Computed values

[r2SCAN] Cu3Ba2O5 in Cmmm: phonon contribution to the Helmholtz free energy (T = 50 K) = 48 meV/atom, phonon contribution to the Helmholtz free energy (T = 100 K) = 45 meV/atom, phonon contribution to the Helmholtz free energy (T = 200 K) = 32 meV/atom, phonon contribution to the Helmholtz free energy (T = 298 K) = 9 meV/atom, phonon contribution to the Helmholtz free energy (T = 600 K) = -99 meV/atom, phonon contribution to the Helmholtz free energy (T = 1000 K) = -301 meV/atom